First-principles data

SCAN+rVV10 run on KAgF6 (R-3m) (remark: doubtful) finished: electron effective mass m* = 2.45 m_0
MACE-MPA-0 (machine-learned potential) run on Cs4BeP2 (R-3m) finished: cell volume per atom = 40.2 Å³ per atom
TASK run on Al6P3SbAs2 (Cm) finished: electron effective mass m* = 0.32 m_0
r²SCAN run on SrAu2PdGe (Imm2) finished: electron-phonon coupling parameter = 0.706, electron MFP at room temperature = 4.869 nm